At the DFT (PBE) level, GeSi$_3$O$_8$ (P2/m, #10) (on the lattice of ZrSi3O8) shows a Debye temperature (elastic) of 876.5 K.